Simulation summary

Crystal; Space group; Case; Method; Remark; Fe–Te nearest-neighbour bond length for charge -1 [angstrom]; Magnitude of the Fe displacement from its lattice site for defect charge -1 [angstrom]
BiSbTe3; P2/m, #10; Fe at the Bi position, an ordered alloy; HSE; this charge state isn't settled; 2.84; 0.14